HSE06 gives neutral interstitial carbon (C_i) in HfZrCS (P-3m1) (pure-element reservoirs, 32-atom supercell) (remark: doubtful: it includes the strain energy of another functional's geometry) a formation energy E_f of 3.02 eV. r2SCAN predicts that a cadmium-for-silver substitution (Cd_Ag) in CrAg3Se4 (P-43m) (doped with 16.7% cadmium) has a density of electronic states g(E) within roughly 0.4 eV on either side of the Fermi level of 0.428 states/eV per atom, a spin polarization ratio near the Fermi energy of 37.51 %, a net μ_spin per cell of 3.248 μ_B and a maximum local spin moment of 2.251 μ_B. PBEsol gives Zr6CO2 (P-31m) a formation energy of -1.48 eV per atom. GAM gives a titanium-for-yttrium substitution (Ti_Y) (8-fold site) in Y3Pd2Ga (P4/mmm) (1/12 substitution) (remark: doubtful: it includes the strain energy of another functional's geometry) a substitutional energy of 1.33 eV. PBEsol predicts that TiVCoAl (F-43m) has an average volume per atom of 13.3 A^3/atom. PBEsol gives K3Ag3Os3ICl17 (P1) an a of 9.097 Å, a length of lattice vector b of 9.498 Å and a unit-cell parameter c of 9.583 Å. MACE-MPA-0 (machine-learned potential) predicts that neutral interstitial lanthanum (La_i) in LaTa6Sn6 (P6/mmm) (pure-element reservoirs, 26-atom supercell) has a formation energy E_f of 1.11 eV. PBEsol gives the (111) surface of Co8N (Fm-3m) (4.1 Å film) a magnetic moment per atom of 1.31 Bohr magnetons per atom.